Calculated properties

According to optB88-vdW//rev-vdW-DF2, the loss of one H atom from adsorbed CH₂NH to the Ru(0001) surface, leaving CHNH* and H* (remark: the same calculation in rev-vdW-DF2 missed its lab check) has an activation barrier from the adsorbed reactant of 0.22 eV and an energy of the transition state relative to the gas-phase reactant of -1.64 eV.